First-principles data

compound & space group & system & theory & remark & result \\
\hline
(0001)-oriented wurtzite-phase ZnO, surface-hydroxylated to 5.6 bridging OH groups/nm² & - & surface O atom (bonded to H and Zn, and to Si of the adsorbate; donating an H bond to O; 0.6 Å above the adsorbate-free surface's top heavy atom) beside intact adsorbed Si2H6, coverage 0.92 per nm² & r2SCAN ΔSCF on r2SCAN+rVV10 geometries & its lab check passed, but had no case like this; the slab has an unscreened polarization field; the slab's own field lowers the top's lines by roughly 0.2 eV against the substrate's; at best metastable, as a reacted form is lower; a bond of the surface opens & O 1s core-level binding energy (CLBE, from the surface's pre-adsorption vacuum level, aligned to one measured peak) 534.74 eV; binding energy offset of the oxygen 1s photoemission peak from the substrate's own peak 1.47 eV; O 1s BE shift from the substrate line (initial-state part only) 0.55 eV \\
hexagonal lanthanum oxide & - & migration of the Br interstitial, path: the lowest for long-range travel within one plane, charge -1 & r2SCAN & not checked against measurements & lowest principal component of the activation elastic dipole tensor, transition state minus the orientation average of the ground state (positive if the crystal expands) -10.1 eV; intermediate principal value of the saddle-point elastic dipole tensor relative to the orientation-averaged ground state (positive = expansive) -0.6 eV; maximum eigenvalue of the elastic dipole difference P$_{saddle}$ − ⟨P$_{gs}$⟩, with ⟨ ⟩ the average over orientations (positive = expansive) 9.8 eV \\
the reaction (CH3)2NNH2* → CH3N(CH2)NH2* + H* on Rh(111) precovered with 3.0 PF3 per nm² & - & 1.01 nm² cell & optB88-vdW//rev-vdW-DF2 & the same calculation in rev-vdW-DF2 missed its lab check on clean surfaces' barriers; the barrier may be too high, as the path starts above the reactants' lowest state; the layer rearranges into a higher form than its reference, and a lower one may exist; any barrier to entering the layer is left out & transition-state level on the energy profile, with the gas-phase reactant as zero -0.85 eV \\
near-interface oxygen vacancy in a-SiO$_{2}$/a-InGaZnO$_{4}$, structural model 2 & - & 1.8 Å into the amorphous SiO2 from interface 1, total charge 0, reaction: among the atoms of Si-Si + NH3, a step that breaks Si-H and N-H and forms Si-H and N-H & HSE06 & one path at one site in one model; only one step of a longer route, starting from an intermediate; not checked against measurements & reaction energy, ΔE 0.00 eV \\
IGZO & P2/m, monoclinic & nearest-neighbor $\mathrm{Li_{Zn}}$–$\mathrm{Li_{Zn}}$ pair, with its cations ordered, net spin 1 μB at charge +1 and 0 μB at charge 0 & HSE06 & - & generalized coordinate change ΔQ, charge states +1/0 4.08 amu^½ Å; maximum atomic displacement between charge states +1 and 0 0.28 angstrom \\
niobium diboride & P6/mmm, hexagonal & Cl bound to the Nb vacancy, Cl next to 10 B and 2 Nb & r2SCAN & the real crystal is probably full of vacancies, unlike this ideal one & net Bader charge of chlorine -0.55 e; Cl Bader volume 13.4 Å^3 \\
3C-SiC & F-43m & W on Si's site, neutral, 2 unpaired electrons & PBEsol (partly with r2SCAN force constants) + T-matrix and Boltzmann transport & the same calculation in r2SCAN missed its lab check; leaves out scattering by the defect's spin or reorientation; rough, as it's largely extrapolated to long waves; from a small supercell, whose images affect the defect strongly; the force constants are rough; sensitive to a small gap between the defect's levels & κ$_{lat}$(300 K) at a defect concentration of 1×10²¹ cm⁻³ 42.3 W m⁻¹ K⁻¹ \\
third transition state in the aqueous oxidation of the Si-Si bond of SiF3-SiH2F (a cluster model of silicon) by HO2⁻ & - & 3 further explicit waters, etchant at 1 mol/L, multistep oxidation; at this point: Si-O forms, Si-Si breaks, O-O breaks and H transfer & B3LYP-D4/C-PCM & - & Si(central)–Si(leaving) bond length 2.534 angstrom; magnitude of the imaginary vibrational frequency 390 cm-1; length of the forming Si–O bond 2.279 angstrom; ∠(forming bond, bond to LG) 41 degrees \\